First-principles data

Within PBEsol at r2SCAN's lattice, an Al atom occupying a Zr lattice site next to a N atom occupying an O lattice site in baddeleyite (O2Zr) (charge +2, at a 3-fold site of O, C1 symmetry, local vibrational mode: the only one) (remark: its lab check passed, but had no case like this) is found to have a harmonic wavenumber of 977 cm-1.

F-43m AlP with [O_P] = 1.5×10²¹ cm⁻³ (6.25% of P sites) (neutral dopants in a periodic supercell, lattice constants fixed at the undoped r2SCAN values, 3m site symmetry, without SOC) was studied in HSE06 on r2SCAN geometries (remark: not checked against measurements; one dopant per cell can't show mixed charge states), where its number of free carriers per dopant in the host's bands equals 0.00.

Within harmonic transition-state theory on rev-vdW-DF2, the reaction Ru(C6H6)(tmm)* → Ru(C6H6)* + tmm* on Ru(0001) precovered with 10.1 H per nm² (1.59 nm² cell, tmm: trimethylenemethane) (remark: this method missed its lab check on clean surfaces' barriers; the barrier may be too high, as the path starts above the reactants' lowest state; the search may have missed a lower arrangement of the layer; the path may rise further; any barrier to entering the layer is left out; only an estimate, as no saddle converged; may be too fast, as any rise to the separated fragments isn't counted) is found to have a log10 of the reaction probability per collision from the gas (300 °C, if the layer doesn't block it) of 0.0.

Within r2SCAN, TaSi2 in P6222 (C40 structure, in tension along [2-1-10], other stresses relaxed) is found to have a lowest phonon frequency (over a small supercell's wavevectors without the translations, negative if imaginary, at 15% tensile strain) of 1.14 THz.

Within PBEsol ΔSCF on r2SCAN+rVV10 geometries, an F atom (in F5W; bonded to W; F-W 1.89 Å; one of 4 alike) of the adsorbed product of the step WF6 → WF5* + F* on clean (110)-oriented GaAs surface (adsorbed at a surface density of 0.74 × 10¹⁴ per cm²) (remark: its lab check passed, but had no case like this; the product may have lower forms; less sure, as electrons probably drifted into a level that the hole pulls down) is found to have a core-level F 1s binding energy (from the vacuum level of the adsorbate-free surface, calibrated to one measured line) of 690.05 eV.

Within optB86b-vdW on r2SCAN geometries, lanthanum impurity atoms dissolved in Cu in Fm-3m (remark: the same calculation in r2SCAN missed its lab check on differences between solutes) is found to have an equilibrium activation energy of diffusion by vacancies, from its most stable site of 1.09 eV.

the reaction Si2H6* + F* → SiH3SiH2* + HF* on Si-terminated IrSi(011) (axes b < a < c) precovered with 5.1 F per nm² (slab area 1.57 × 10⁻¹⁴ cm² per cell) was studied in harmonic transition-state theory on rev-vdW-DF2 (remark: this method missed its lab check on clean surfaces' barriers; a bond is so stretched that an adsorbate may be little more than its pieces; the barrier may be too high, as the path starts above the reactants' lowest state; the saddle has no imaginary mode on a rigid slab; DFT didn't follow the whole path), where its log10 of the backward rate constant in s⁻¹ (300 °C, per site at unit coverages) equals -6.2.

An S atom (in OS; bonded to O, and to Ta of the surface) of reacted SOCl2 (split into OS (on Ta) and 2 × Cl (on Ta)) on distorted cubic TaN(100) without adsorbates (adsorbed at a surface density of 0.65 × 10¹⁴ per cm²) was studied in PBEsol ΔSCF on r2SCAN+rVV10 geometries (remark: its lab check passed, but had no case like this; the thin slab distorts; the surface is metastable, as it has a lower form; the slab is probably too thin, so it may be 0.4 eV off; other products may be lower), where its core-level S 2p3/2 binding energy (from the Fermi level, calibrated to one measured line) equals 162.21 eV.